single Co adatom on the Ta(110) surface whose outermost layer is one-quarter Ga by r2SCAN+rVV10 (remark: the added element's arrangement is assumed) => d_min(adatom–Ta) at the saddle point of the lowest-energy hopping path 2.41 Å, adatom z coordinate at the saddle point of the easiest hop, with the clean surface's topmost atom at z = 0 1.83 Å, Bader charge in the transition state (TS) of the easiest hop -0.38 e, absolute Hirshfeld spin moment of the adatom at the saddle point of the easiest hop 1.86 Bohr magnetons